K₂YAsO₄ in P2/m; SCAN+rVV10 (remark: doubtful: it includes the strain energy of another functional's geometry); ΔH_f: -2.20 eV per atom
Hf3Zr2TaN6 in P3m1; rSCAN (remark: doubtful: it includes the strain energy of another functional's geometry); ΔH_f: -1.84 eV per atom
Ti₂CrN₃ in I4/mmm, (001)-plane biaxial strain: -1.5%; DFT-HSE06; largest on-site spin moment: 2.406 μB
TiPt2Al5 in P2/m; MACE-MPA-0 (machine-learned potential); ΔH_f: -0.56 eV per atom